yttrium scandium gallium nitride YSc2Ga2N5 (No. 160) / r²SCAN / density: 5.720 g/cm³ / average nearest-neighbor distance: 2.222 Å / lattice constant a: 3.185 Å / c: 38.48 Å / Ga-site bond length averaged over the 6 nearest neighbours: 2.187 Å
Pb3Hg2S4Se (No. 119) / HSE06 / density: 6.307 g/cm³ / average nearest-neighbor distance: 2.733 Å / lattice constant a: 4.444 Å / c: 32.79 Å / Pb-site bond length averaged over the 4 nearest neighbours: 2.846 Å
lanthanum nickel gallium oxide La2NiGaO6 (No. 12), magnetic moments reversed on every other (001) plane / r²SCAN / density: 7.161 g/cm³ / average nearest-neighbor distance: 2.004 Å
HgZn4S3Se2 (No. 119) / PBEsol / density: 5.508 g/cm³ / average nearest-neighbor distance: 2.388 Å / lattice constant a: 3.921 Å / c: 28.09 Å / Hg-site bond length averaged over the 4 nearest neighbours: 2.626 Å
SbB3N2P2 (No. 156) / r²SCAN / density: 4.407 g/cm³ / average nearest-neighbor distance: 1.807 Å / lattice constant a: 2.808 Å / c: 13.47 Å / mean distance between the B site and its first-shell neighbors: 1.668 Å
BaSbTe2F (P4/mmm) / r²SCAN / density: 5.606 g/cm³ / average nearest-neighbor distance: 2.826 Å / lattice constant a: 5.947 Å / c: 4.466 Å / Sb-site bond length averaged over the 2 nearest neighbours: 2.233 Å
Ta (R-3m) / r²SCAN / density: 16.17 g/cm³ / average nearest-neighbor distance: 2.906 Å / lattice constant a: 2.906 Å / c: 22.87 Å / Ta-site bond length averaged over the 12 nearest neighbours: 2.975 Å [measured: Ta (Im-3m): density = 16.6 g/cm³ (bulk)]
Ca8Pt intermetallic (No. 225) / r²SCAN / density: 2.407 g/cm³ / average nearest-neighbor distance: 3.063 Å / lattice constant a: 11.25 Å / Pt-site bond length averaged over the 6 nearest neighbours: 2.802 Å
In2Te2ClBr (No. 8) / HSE06+D3 / density: 4.501 g/cm³ / average nearest-neighbor distance: 2.553 Å / lattice constant a: 15.48 Å / b-axis length: 4.364 Å / c: 6.603 Å / conventional unit cell angle β: 96.85 deg
Au2PdIn intermetallic (No. 139) / r²SCAN / density: 14.57 g/cm³ / average nearest-neighbor distance: 2.819 Å / lattice constant a: 3.987 Å / c: 8.822 Å / Pd-site bond length averaged over the 12 nearest neighbours: 2.922 Å
Ca2ScAg4Ge3 (P-4m2) / r²SCAN / density: 6.090 g/cm³ / average nearest-neighbor distance: 2.734 Å / lattice constant a: 4.181 Å / c: 12.08 Å / mean distance between the Ag site and its first-shell neighbors: 2.707 Å
RbNa2Bi intermetallic (No. 59) / PBEsol / density: 3.765 g/cm³ / average nearest-neighbor distance: 3.385 Å / lattice constant a: 5.462 Å / b-axis length: 7.226 Å / c: 7.608 Å / minimum Bi–neighbor distance d_min: 3.224 Å